Simulation summary

At the r2SCAN level, a neutral molybdenum antisite on the platinum site (next to 4 Mg and 8 Pt) in MgMoPt6 (space group P4/mmm, no. 123) (32-atom supercell, referenced to the pure elements) shows a defect formation enthalpy ΔHf of 1.85 eV.
According to HSE06, Mg2Pd8Zn (space group P4/mmm, no. 123) has a K0 of 126 GPa.
At the r2SCAN level, orthorhombic WP(010) surface (t_film = 6.5 Å) shows a specific surface energy of 2.14 J/m2.
At the r2SCAN+D4 level, Mg2Cd3Se2Te3 (space group I-4m2, no. 119) shows a reciprocal of the direction-averaged inverse hole effective mass of 0.350 m₀.
According to rVV10, a sheet of InGaSTe (space group R3m, no. 160) (3 monolayers) (remark: doubtful) has an ionization potential (IP) of 6.05 eV.
At the HSE06 level, a substitutional lead impurity at the indium site (4-fold site) in MgLa2Zn4In3 (space group C222, no. 21) (1 out of 9) shows a density of states N(E) averaged over approximately EF ± 0.4 eV of 0.300 states/eV per atom.
At the HSE06 level, I substituting for S (site 2 of 6) in PbSnS2 (space group P1) (1 in 12) shows a calculated HOMO-LUMO energy gap ΔEHL of 0.000 eV.
At the HSE12s level, the (100) surface of ZrNbN (space group P4/nmm) (9.9 Å film) shows a workfunction of 3.15 eV.
According to optB86b-vdW, CsSnBi(11-20) surface (space group P63mc, no. 186) (t_film = 9.2 Å) has an ionization potential (IP) of 3.43 eV.
At the PBEsol level, a neutral aluminum antisite on the antimony site (site 2 of 5) in Ga5AlPSb5 (space group P1, no. 1) (24-atom supercell, referenced to the pure elements) (remark: doubtful) shows a defect formation enthalpy ΔHf of 1.30 eV.
At the PBEsol level, K2BaCuN6O12 (space group Fmmm, no. 69) shows a density of states N(E) averaged over approximately EF ± 0.4 eV of 0.131 states/eV per atom, a spin polarization near the Fermi level of -31.06 % and a maximum site-projected spin moment of 0.481 μ_B.
At the PET-MAD-S 1.6+D3(BJ) (machine-learned potential) level, a neutral S vacancy (site 4 of 6) in Cd7S6Se (space group R3m) (42-atom cell, from the pure elements) shows a defect formation enthalpy ΔHf of 3.14 eV.
At the r2SCAN level, KLiRhF6 (space group P312) shows a maximum site-projected spin moment of 0.657 μ_B.
According to r2SCAN, CaMg8Rh4 (space group C2/m, no. 12) has a unit cell dimension a of 10.79 Å, a b-axis length of 9.114 Å and a c-axis length of 5.774 Å.
According to r2SCAN, Fe3Co4Ge2 (space group P-3m1, no. 164) has a magnetization M of 1.62 Bohr magnetons per atom.
According to HSE06, VZn3Ga3 (space group R-3m, no. 166) has a K0 of 100 GPa.
According to OFR2, a substitutional tantalum impurity at the zirconium site in BaZrO3 (space group Imma, no. 74) (1 out of 8) (remark: doubtful: it includes the strain energy of another functional's geometry) has a substitution energy of 2.18 eV.
At the r2SCAN level, HfPb5O8 (space group P-4b2) (far pair) shows a pair interaction energy E_int (negative values indicate attraction) of -0.041 eV.
According to r2SCAN+D3(BJ), AsSeCl (space group P21/m) has a reciprocal of the direction-averaged inverse hole effective mass of 1.149 m₀.
According to HSE06, marcasite-type RuN2(100) surface (t_film = 8.1 Å) has a calculated energy band gap of 0.00 eV.
According to SCAN0, AlGaBi2O8 (space group Immm, no. 71) (remark: doubtful: it includes the strain energy of another functional's geometry) has a ΔE_mix vs. Cmmm GaBiO4 and Cmmm AlBiO4 of 1.234 meV per atom.
At the HSE06 level, Al27Cu2Ni16 (space group Cm) (middle pair) (remark: doubtful: it includes the strain energy of another functional's geometry) shows a pair interaction energy E_int (negative values indicate attraction) of 0.007 eV.
At the AM05 level, the (10-10) surface of CrRhAs (space group P-62m) (5.5 Å film) (remark: not the ground state) shows a workfunction of 4.01 eV.
According to LDA, ScV2 (space group I4/mmm, no. 139) (remark: doubtful: it includes the strain energy of another functional's geometry) has an E_form of 0.15 eV per atom.
According to BEEF-vdW, FrNa2Li2CuP2 (space group C2/m, no. 12) (remark: doubtful: it includes the strain energy of another functional's geometry) has a ΔE_mix vs. R-3m FrNa2Cu3P2 and R-3m FrNa2Li3P2 of -25.72 meV per atom.
According to MS1, Bi substituting for Sn in Nb4SnC2P (space group P-6m2) (1 in 4) has a density of states N(E) averaged over approximately EF ± 0.4 eV of 0.422 states/eV per atom.
At the r2SCAN+D3(BJ) level, a substitutional carbon impurity at the nitrogen site (next to 3 Al and 1 In) in In3Al4N7 (space group Imm2, no. 44) (1 out of 14) shows a net spin magnetisation per cell of 1 μ_B and a maximum site-projected spin moment of 0.421 μ_B.
At the SG4 level, Ti2V2SiC2 (space group C2/m, no. 12) (remark: doubtful: it includes the strain energy of another functional's geometry) shows an E_form of -0.52 eV per atom.
At the PBEsol level, a (10-10) film of MgNi2In (about 11 Å thick (on the ordered crystal's own axes), with Tl for the outermost In) shows a density of states N(E) averaged over approximately EF ± 0.2 eV of 0.685 states/eV per atom.
According to r2SCAN, Ir4Ni2Pd3 (space group Immm, no. 71) has a density of states N(E) averaged over approximately EF ± 0.4 eV of 1.427 states/eV per atom and a ΔE_mix vs. I4/mmm Ir4Ni5 and I4/mmm Ir4Pd5 of 32.08 meV per atom.
According to GAM, WAlO4 (space group Cmmm, no. 65) has a density of states N(E) averaged over approximately EF ± 0.4 eV of 0.211 states/eV per atom.
At the PBEsol level, a (001) film of Cr2TeO6 (~9 Å thick, outermost O replaced by S) shows a magnetization M of 0.44 Bohr magnetons per atom.